Simulation summary

Formula, Symmetry, System, Theory, Result
CaSn2SrZn2, #156, "(11-20) surface plane, d_slab = 7.0 Å", GGA-PBEsol, γ_surf 0.85 J m⁻²
Nb2O7Sr3, #139, "neutral Nb vacancy (V_Nb), 24-atom supercell, referenced to the pure elements", MACE-MPA-0 (machine-learned potential), E_f 4.83 eV
W3Se2Te4, P3m1, "As substituting for Se (site 2 of 2), 1 in 8", HSE, theoretical energy gap between occupied and unoccupied states 0.000 eV
CdCu2Se2SnTe2, #42, "Cl replacing Te (Cl_Te), 1/8 substitution", PET-OMat-S (machine-learned potential), substitutional energy -0.73 eV